First-principles data

ωB97M-V/C-PCM//B3LYP-D4 gives H3PO4-mediated aqueous-phase cleavage of the Si-O bond at SiF2-O in the ring SiF2O(SiH2O)3, standing for SiO2 (associative attack at 1 molar etchant, with 3 more water molecules included explicitly) (remark: this method missed its lab check; the change with temperature is unreliable) a log10 of the Eyring rate per bond in s⁻¹ (80 °C, 1 mol/L of etchant) of 1.6 and a log10 of the Eyring rate per bond in s⁻¹ (160 °C, 1 mol/L of etchant) of 1.4.
RPBE on r²SCAN geometries gives Fe(i) migration in Ti2CN (I41/amd, #141) (chemically ordered alloy) a magnetic moment of Fe (in the lowest state) of 0.66 μB.